- YSc3O8 [Cm]: HSE06 hybrid DFT calculated smallest direct gap 5.441 eV
- BaSbO3 [C2/m]: HSE06 hybrid DFT (remark: doubtful) mean electron mass 0.29 electron masses